Computed values

Pb<sub>6</sub>SSe<sub>2</sub>Te<sub>3</sub> (space group C2/m) | GGA-PBE (remark: doubtful) | hole mass (harmonic mean over directions): 0.108 m_e
In<sub>2</sub>Al<sub>3</sub>P<sub>2</sub>As<sub>3</sub> (space group R3m) | GGA-PBEsol | hole mass (harmonic mean over directions): 0.218 m_e | shear modulus (Hill average): 35.49 GPa | Young's modulus (Hill average): 91.10 GPa | elastic constant C11: 124.2 GPa | elastic constant C12: 46.33 GPa
SnMoO<sub>5</sub> (space group Pmc2<sub>1</sub>) | r2SCAN+SOC | hole mass (harmonic mean over directions): 4.326 m_e
rhombohedral Sb2SSeTe (space group R3m) | DFT-LDA | hole mass (harmonic mean over directions): 0.184 m_e
ScInSiGeO<sub>7</sub> (space group P1) | GGA-PBE | hole mass (harmonic mean over directions): 2.142 m_e | shear modulus (Hill average): 54.76 GPa | Young's modulus (Hill average): 145.2 GPa | highest zone-centre vibration of the computed cell: 1036 cm⁻¹ | energy of mixing from ScInGe2O7 and ScInSi2O7 in the C2 structure: 5.505 meV/atom | Poisson's ratio (Hill average): 0.326
Ga<sub>3</sub>Al<sub>2</sub>P<sub>4</sub>As (space group Cm) | WC | hole mass (harmonic mean over directions): 0.261 m_e
ordered MoS<sub>0.5</sub>Se<sub>1.5</sub> (space group Cm), freestanding sheet, thickness 1 layer | optB88-vdW | hole mass (harmonic mean over directions): 0.666 m_e
NbVO<sub>5</sub> (space group Pmn2<sub>1</sub>) | GGA-PBE | hole mass (harmonic mean over directions): 2.336 m_e
ZnSnO3 (space group C2/m) | PBE+D3 (remark: doubtful) | hole mass (harmonic mean over directions): 2.761 m_e
ordered Ga<sub>0.8</sub>Al<sub>0.2</sub>P (space group Imm2) | PBE+D4 | hole mass (harmonic mean over directions): 0.225 m_e
Hf<sub>3</sub>S<sub>5</sub>Se (space group R3) | r²SCAN | hole mass (harmonic mean over directions): 0.751 m_e
In4AlP2As3 (space group I-4m2) | GGA-PBEsol | hole mass (harmonic mean over directions): 0.076 m_e | shear modulus (Hill average): 31.13 GPa | Young's modulus (Hill average): 80.20 GPa | elastic constant C11: 111.8 GPa | elastic constant C12: 28.58 GPa
SnGeSb<sub>4</sub>Te<sub>8</sub> (space group C2/m) | GLLB-SC | hole mass (harmonic mean over directions): 0.050 m_e
ordered Cd<sub>0.5</sub>Zn<sub>0.5</sub>Te (space group P-4m2) | RPBE | hole mass (harmonic mean over directions): 0.166 m_e
GeSb<sub>2</sub>SeTe<sub>3</sub> (space group R3m), freestanding sheet, thickness 1 layer | rev-vdW-DF2 (remark: doubtful: the gap is so narrow that the bands may be inverted) | hole mass (harmonic mean over directions): 0.333 m_e
ordered GaTe<sub>0.25</sub>Se<sub>0.75</sub> (space group P2/m) | GLLB-SC | hole mass (harmonic mean over directions): 0.301 m_e
MgZn<sub>4</sub>CdO<sub>6</sub> (space group C2) | revPBE+D3(BJ) | hole mass (harmonic mean over directions): 0.540 m_e
In2Ga3AlAsP5 (space group Cm) | GGA-PBEsol | hole mass (harmonic mean over directions): 0.222 m_e | energy of mixing from In2Ga3AlP6 and In2Ga3AlAs6 in the Cm structure: 7.169 meV/atom
Ga<sub>5</sub>AlSb<sub>2</sub>As<sub>4</sub> (space group P1) | r²SCAN | hole mass (harmonic mean over directions): 0.117 m_e | energy of mixing from Ga5AlSb6 and Ga5AlAs6 in the C222 structure: 21.33 meV/atom
3R-tungsten disulfide (space group R3m), freestanding sheet, 2 layers thick | revTPSS | hole mass (harmonic mean over directions): 0.964 m_e
CdZnGeO<sub>4</sub> (space group Pmma) | GGA-PBEsol (remark: doubtful) | hole mass (harmonic mean over directions): 2.819 m_e
Ga<sub>4</sub>Al<sub>2</sub>SbPAs<sub>4</sub> (space group C2) | DFT-LDA | hole mass (harmonic mean over directions): 0.126 m_e | energy of mixing from Ga2AlPAs2 and Ga2AlSbAs2 in the C2 structure: 3.900 meV/atom
zircon-type thorium silicate | LAK (remark: doubtful) | hole mass (harmonic mean over directions): 1.331 m_e
InTe (indium monotelluride) (space group P-6m2) | SCAN | hole mass (harmonic mean over directions): 0.148 m_e [expt.: InTe (tetragonal, I4/mcm): hole mass 0.26 m_e]